Compound & Symmetry & Case & Method & Remark & Result \\
\hline
Al,Cl-codoped polar orthorhombic ZrO$_{2}$ (Pca2₁) with Al on 6.25% of cation sites and Cl on 3.12% of anion sites & - & fully relaxed, one Zr$_{30}$Al$_{2}$O$_{62}$Cl$_{2}$ special quasirandom structure (SQS), single-domain, x_1 along the long axis and x_3 along P, with P referenced to fluorite & HSE06 & not checked against measurements & e33 -1.87 C m⁻²; e31 -3.12 C m⁻²; e32 -2.30 C m⁻²; e15 -0.55 C m⁻²; e24 0.36 C m⁻² \\
reaction Co(CH2CHCH2)(CO)3(g) + Si2Cl6(g) + 2 H2(g) → CoSi2(s) + 3/2 C2H2(g) + 3 CO(g) + 6 HCl(g) & - & - & RPBE//rev-vdW-DF2 & this method missed its lab check, putting depositions too far uphill & ΔE$_{elec}$ of reaction 8.10 eV; Gibbs reaction energy at 200 °C, all gases at 1 bar each 3.12 eV; Gibbs reaction energy at 300 °C, all gases at 1 bar each 2.19 eV; Gibbs reaction energy at 400 °C, all gases at 1 bar each 1.27 eV \\
a-In-Zn-O (cation ratio In:Zn = 1:3) & - & O atom (of a hydroxyl; neighbours Zn at 1.91 Å (which has 4 O), In at 2.16 Å (5 O), In at 2.17 Å (6 O); H at 1.073 Å; 1.07 Å from the defect) at interstitial H (charge +1; as a hydroxyl; nearest metals Zn at 2.4 Å, Zn at 2.5 Å, In at 2.6 Å, In at 2.7 Å and In at 2.7 Å) & r²SCAN with a full core hole & such values missed their lab check; a learned potential made the glass & O K-edge NEXAFS onset shift referenced to the same atom without the defect 1.63 eV; O K-edge absorption centroid shift relative to the same atom without the defect 1.37 eV \\
tetragonal SiO$_{2}$ & P4$_{2}$/mnm, #136 & rutile-type, [110] uniaxial tension, all other stress components relaxed & r²SCAN & past the first instability in r2SCAN & energy relative to the unstrained structure at 20% tensile strain 269.5 meV/atom \\